Q: What does HSE (25% exact exchange in Si, 33% in Ge) defect energies with mass action give for gallium-doped germanium grown at 900 °C with a dopant concentration of 10^19.7 cm⁻³ (remark: in holes, at the solubility limit)?
A: The log₁₀(doping limit/cm⁻³) is 20.72.

Q: What does our DFT code (r2SCAN) give for WSe2 with 10^20.6 niobium dopant atoms per cubic centimetre, synthesized at 1100 °C with the anion share set to 0.65 (remark: in holes, at the solubility limit)?
A: The log₁₀(doping limit/cm⁻³) is 21.08.

Q: What does our DFT code (r2SCAN) give for SnS with 10^18.46 sodium dopant atoms per cubic centimetre, synthesized at 310 °C with the anion share set to 1 (remark: in holes, at the solubility limit)?
A: The log₁₀(doping limit/cm⁻³) is 20.12.

Task: estimate the VASP (PBEsol) result for GaAs with 10^20.7 zinc dopant atoms per cubic centimetre, synthesized at 900 °C with the anion share set to 0.72 (remark: in holes, at the solubility limit).
Answer: log₁₀(doping limit/cm⁻³) 20.85

Task: estimate the VASP (PBEsol) result for ZnTe with 10^20.7 lithium dopant atoms per cubic centimetre, synthesized at 1000 °C with the anion share set to 0.98 (remark: in holes, at the solubility limit).
Answer: log₁₀(doping limit/cm⁻³) 20.45

Task: estimate the DFT code (r2SCAN) result for SnSe with 10^20.3 sodium dopant atoms per cubic centimetre, synthesized at 700 °C with the anion share set to 1 (remark: in holes, at the solubility limit).
Answer: log₁₀(doping limit/cm⁻³) 20.68

Task: estimate the DFT code (r2SCAN) result for aluminum-doped 4H-SiC with a doping concentration of 10^20.7 cm⁻³, grown at 2200 °C, an anion share of 1 and a hydrogen pressure of 10^−1 bar (remark: hydrogen from H2 or its compound with the anion, whichever gives it the lower chemical potential; in holes, at the solubility limit).
Answer: log₁₀(doping limit/cm⁻³) 20.65

Task: estimate the DFT code (r2SCAN) result for CdTe with 10^17.8 arsenic dopant atoms per cubic centimetre, synthesized at 420 °C with the anion share set to 0.2 (remark: in holes, at the solubility limit).
Answer: log₁₀(doping limit/cm⁻³) 18.69